According to HSE06, the Teᵢ[0] defect in La₅Zn₂Te [I4/mcm] (supercell size: 32 atoms, reference: pure elements) (remark: doubtful: it includes the strain energy of another functional's geometry) has a ΔE_f of -1.6 eV. According to PET-MAD-S 1.6 (machine-learned potential), Ta₅Rh [Cmmm] has a G_VRH of 59.86 GPa, an isotropic Young's modulus in the Voigt–Reuss–Hill (VRH) scheme of 160.8 GPa, a Poisson's ratio ν_H in the Hill approximation of 0.343, a v_L (polycrystal) of 3.923 km s⁻¹, a transverse sound velocity v_t of the polycrystalline aggregate of 1.918 km s⁻¹ and a Debye characteristic temperature from elastic data of 248.8 K.